Relaxed structures from a DFT study of CH3 adsorbed on Si-terminated NbSi2(10-12) precovered with 16.3 F per nm²

They can include metastable forms and reference structures, such as a clean host or a free molecule. Learned potentials proposed many of the starting structures, and made any amorphous part.

A slab (CF25H3Nb27Si60), relaxed in rev-vdW-DF2 with the first 45 atoms held:
116
Lattice="14.3393 0 0 -4.658 10.7008 0 0 0 22.5" pbc="T T F"
Si 10.837 1.617 6
Si 6.56 2.243 6.037
Si -0.275 5.184 6
Si 9.787 5.81 6.037
Si 2.952 8.751 6
Si -1.325 9.377 6.037
Si 13.782 0.504 6.487
Si 2.67 4.071 6.487
Si 5.897 7.638 6.487
Nb 8.364 0.541 6.881
Si 4.105 1.081 6.863
Nb 11.592 4.108 6.881
Si 7.332 4.648 6.863
Nb 0.479 7.674 6.881
Si 10.559 8.215 6.863
Nb 0.284 2.986 7.313
Nb 3.511 6.553 7.313
Nb 6.738 10.12 7.313
Nb 1.702 0.082 7.744
Nb 4.929 3.648 7.744
Nb 8.156 7.215 7.744
Si 9.119 3.031 7.763
Si -1.993 6.598 7.763
Si 1.234 10.165 7.763
Si 12.238 1.901 8.138
Si 1.126 5.468 8.138
Si 4.353 9.035 8.138
Si 6.803 2.023 8.588
Si 2.526 2.649 8.626
Si 10.03 5.59 8.588
Si 5.753 6.216 8.626
Si -1.082 9.157 8.588
Si 8.981 9.783 8.626
Si 9.748 0.911 9.076
Si -1.364 4.478 9.076
Si 1.863 8.045 9.076
Nb 4.331 0.947 9.47
Si 0.071 1.487 9.451
Nb 7.558 4.514 9.47
Si 3.298 5.054 9.451
Nb 10.785 8.081 9.47
Si 6.525 8.621 9.451
Nb 10.589 3.393 9.901
Nb -0.523 6.96 9.901
Nb 2.704 10.526 9.901
Nb 11.954 0.48 10.241
Si 5.097 3.422 10.345
Nb 0.875 4.056 10.292
Si 8.348 6.96 10.326
Nb 4.096 7.612 10.374
Si -2.754 10.578 10.438
Si 11.456 5.844 10.727
Si 8.223 2.315 10.754
Si 0.353 9.401 10.796
Si 1.672 6.518 11.087
Si 9.222 9.627 11.143
Si 12.813 3.06 11.238
Si 6.003 6.028 11.169
Si 4.929 10.074 11.238
Si 2.762 2.419 11.326
Si 5.764 1.376 11.652
Si 8.952 4.9 11.672
Si -2.062 8.469 11.651
Nb 3.528 4.945 11.956
Si 10.36 1.916 12.119
Si -0.752 5.441 12.104
Nb 6.894 8.466 12.056
Si 2.446 9.221 12.102
Nb 0.23 1.368 12.154
Nb 6.626 3.866 12.438
Nb 9.926 7.4 12.378
Nb 3.572 0.212 12.526
Si 12.264 0.283 12.733
Si 1.109 3.832 12.849
Nb 8 0.894 12.904
Nb 11.165 4.428 12.906
Nb 0.198 7.839 12.928
Si 2.947 7.167 13.169
F 8.184 7.553 13.449
F 4.493 3.724 13.566
Si 5.51 10.315 13.716
F 5.87 7.354 13.799
F 9.911 9.108 14.091
Si 4.026 2.159 14.237
Si -3.749 10.628 14.198
F 12.241 3.201 14.356
Si 1.102 5.642 14.412
Si 6.392 5.813 14.356
F -2.184 10.066 14.366
Si -0.807 2.124 14.476
Si -2.964 6.966 14.541
Si 8.066 3.38 14.593
F 9.593 4.077 14.61
F -1.409 7.58 14.565
F 3.439 7.843 14.573
Si 0.494 10.292 14.614
F 6.725 0.148 14.718
F 8.651 1.811 14.872
F 11.723 5.405 14.919
F 0.856 8.686 14.932
F 2.784 2.606 15.141
F 12.644 1.055 15.339
F 5.282 2.274 15.254
F 5.141 5.506 15.304
F 2.37 5.462 15.396
F 7.524 6.252 15.407
F -0.073 5.534 15.509
C 5.597 9.835 15.533
F 0.024 2.852 15.628
H 6.456 9.177 15.728
F 0.704 0.203 15.762
F 10.838 7.501 15.942
H 4.668 9.348 15.853
H 10.393 0.07 16.097
F 7.585 3.651 16.091
F -0.106 10.597 16.068

A slab (CF25H3Nb27Si60), relaxed in rev-vdW-DF2 with the first 45 atoms held:
116
Lattice="14.3393 0 0 -4.658 10.7008 0 0 0 22.5" pbc="T T F"
Si 10.837 1.617 6
Si 6.56 2.243 6.037
Si -0.275 5.184 6
Si 9.787 5.81 6.037
Si 2.952 8.751 6
Si -1.325 9.377 6.037
Si 13.782 0.504 6.487
Si 2.67 4.071 6.487
Si 5.897 7.638 6.487
Nb 8.364 0.541 6.881
Si 4.105 1.081 6.863
Nb 11.592 4.108 6.881
Si 7.332 4.648 6.863
Nb 0.479 7.674 6.881
Si 10.559 8.215 6.863
Nb 0.284 2.986 7.313
Nb 3.511 6.553 7.313
Nb 6.738 10.12 7.313
Nb 1.702 0.082 7.744
Nb 4.929 3.648 7.744
Nb 8.156 7.215 7.744
Si 9.119 3.031 7.763
Si -1.993 6.598 7.763
Si 1.234 10.165 7.763
Si 12.238 1.901 8.138
Si 1.126 5.468 8.138
Si 4.353 9.035 8.138
Si 6.803 2.023 8.588
Si 2.526 2.649 8.626
Si 10.03 5.59 8.588
Si 5.753 6.216 8.626
Si -1.082 9.157 8.588
Si 8.981 9.783 8.626
Si 9.748 0.911 9.076
Si -1.364 4.478 9.076
Si 1.863 8.045 9.076
Nb 4.331 0.947 9.47
Si 0.071 1.487 9.451
Nb 7.558 4.514 9.47
Si 3.298 5.054 9.451
Nb 10.785 8.081 9.47
Si 6.525 8.621 9.451
Nb 10.589 3.393 9.901
Nb -0.523 6.96 9.901
Nb 2.704 10.526 9.901
Nb 11.954 0.48 10.241
Si 5.098 3.422 10.345
Nb 0.875 4.056 10.292
Si 8.348 6.96 10.326
Nb 4.096 7.612 10.373
Si -2.754 10.578 10.438
Si 11.456 5.844 10.726
Si 8.223 2.315 10.754
Si 0.354 9.401 10.796
Si 1.672 6.519 11.087
Si 9.222 9.627 11.143
Si 12.813 3.061 11.238
Si 6.003 6.028 11.17
Si 4.929 10.074 11.239
Si 2.761 2.418 11.326
Si 5.764 1.376 11.652
Si 8.953 4.9 11.672
Si -2.061 8.469 11.65
Nb 3.527 4.945 11.956
Si 10.36 1.916 12.118
Si -0.752 5.441 12.105
Nb 6.895 8.465 12.057
Si 2.448 9.22 12.103
Nb 0.229 1.368 12.154
Nb 6.627 3.866 12.438
Nb 9.927 7.399 12.377
Nb 3.572 0.212 12.526
Si 12.263 0.282 12.733
Si 1.109 3.831 12.849
Nb 7.999 0.895 12.905
Nb 11.165 4.429 12.906
Nb 0.198 7.839 12.928
Si 2.944 7.165 13.171
F 8.185 7.55 13.45
F 4.493 3.724 13.565
Si 5.508 10.312 13.716
F 5.868 7.356 13.799
F 9.911 9.107 14.088
Si 4.027 2.159 14.237
Si -3.75 10.628 14.198
F 12.242 3.204 14.357
Si 1.097 5.642 14.412
Si 6.392 5.815 14.358
F -2.184 10.067 14.366
Si -0.808 2.124 14.476
Si -2.964 6.967 14.541
Si 8.066 3.38 14.593
F 9.593 4.078 14.611
F -1.41 7.58 14.565
F 3.435 7.838 14.577
Si 0.494 10.292 14.615
F 6.726 0.148 14.72
F 8.651 1.812 14.873
F 11.721 5.407 14.921
F 0.855 8.686 14.933
F 2.786 2.605 15.142
F 12.641 1.055 15.338
F 5.284 2.275 15.253
F 5.138 5.506 15.303
F 2.365 5.46 15.397
F 7.521 6.256 15.412
F -0.078 5.531 15.509
C 5.597 9.829 15.532
F 0.026 2.848 15.628
H 6.472 9.193 15.73
F 0.701 0.2 15.762
H 4.679 9.313 15.843
F 10.837 7.505 15.941
H 10.363 0.065 16.101
F 7.585 3.652 16.091
F -0.106 10.599 16.069

A slab (F25Nb27Si60), relaxed in rev-vdW-DF2 with the first 45 atoms held:
112
Lattice="14.3393 0 0 -4.658 10.7008 0 0 0 22.5" pbc="T T F"
Si 10.837 1.617 6
Si 6.56 2.243 6.037
Si -0.275 5.184 6
Si 9.787 5.81 6.037
Si 2.952 8.751 6
Si -1.325 9.377 6.037
Si 13.782 0.504 6.487
Si 2.67 4.071 6.487
Si 5.897 7.638 6.487
Nb 8.364 0.541 6.881
Si 4.105 1.081 6.863
Nb 11.592 4.108 6.881
Si 7.332 4.648 6.863
Nb 0.479 7.674 6.881
Si 10.559 8.215 6.863
Nb 0.284 2.986 7.313
Nb 3.511 6.553 7.313
Nb 6.738 10.12 7.313
Nb 1.702 0.082 7.744
Nb 4.929 3.648 7.744
Nb 8.156 7.215 7.744
Si 9.119 3.031 7.763
Si -1.993 6.598 7.763
Si 1.234 10.165 7.763
Si 12.238 1.901 8.138
Si 1.126 5.468 8.138
Si 4.353 9.035 8.138
Si 6.803 2.023 8.588
Si 2.526 2.649 8.626
Si 10.03 5.59 8.588
Si 5.753 6.216 8.626
Si -1.082 9.157 8.588
Si 8.981 9.783 8.626
Si 9.748 0.911 9.076
Si -1.364 4.478 9.076
Si 1.863 8.045 9.076
Nb 4.331 0.947 9.47
Si 0.071 1.487 9.451
Nb 7.558 4.514 9.47
Si 3.298 5.054 9.451
Nb 10.785 8.081 9.47
Si 6.525 8.621 9.451
Nb 10.589 3.393 9.901
Nb -0.523 6.96 9.901
Nb 2.704 10.526 9.901
Nb 11.96 0.495 10.292
Si 5.093 3.43 10.349
Nb 0.879 4.064 10.297
Si 8.349 6.962 10.328
Nb 4.093 7.601 10.366
Si -2.732 10.581 10.432
Si 11.463 5.836 10.717
Si 8.201 2.318 10.771
Si 0.352 9.403 10.796
Si 1.674 6.531 11.099
Si 9.262 9.597 11.084
Si 4.9 10.02 11.108
Si 6.005 6.025 11.171
Si 2.78 2.424 11.311
Si 12.815 3.061 11.26
Si 5.754 1.388 11.652
Si 8.946 4.903 11.677
Si -2.044 8.475 11.654
Nb 3.529 4.961 11.959
Nb 0.269 1.376 12.149
Si 10.284 2.094 12.134
Si -0.746 5.448 12.108
Nb 6.913 8.478 12.073
Si 2.44 9.222 12.097
Nb 9.961 7.377 12.376
Nb 3.575 0.218 12.536
Nb 6.618 3.882 12.454
Si 12.584 0.023 12.784
Nb 7.96 0.894 12.926
Si 1.124 3.856 12.851
Nb 11.156 4.471 12.928
Nb 0.208 7.842 12.936
Si 2.986 7.198 13.191
Si 5.619 10.599 13.279
F 8.211 7.47 13.422
F 4.486 3.739 13.574
F 5.894 7.439 13.821
F 9.992 9.072 14.051
Si 4.026 2.172 14.242
Si -3.707 10.622 14.18
F 12.236 3.208 14.346
Si 1.106 5.664 14.424
Si 6.38 5.874 14.354
F -2.15 10.075 14.416
Si -0.818 2.131 14.456
Si 8.047 3.435 14.632
F 9.573 4.13 14.646
Si -2.949 6.962 14.558
F -1.399 7.582 14.583
F 3.473 7.904 14.576
Si 0.495 10.298 14.626
F 6.729 0.154 14.716
F 8.6 1.856 14.87
F 11.743 5.405 14.946
F 0.858 8.695 14.942
F 12.593 1.025 15.235
F 5.292 2.286 15.247
F 2.789 2.617 15.155
F 5.109 5.561 15.271
F 2.38 5.502 15.402
F 7.503 6.273 15.428
F -0.065 5.509 15.519
F -0.01 2.811 15.648
F 0.655 0.184 15.73
F 10.836 7.502 15.949
F 7.565 3.692 16.129
F -0.087 10.615 16.084
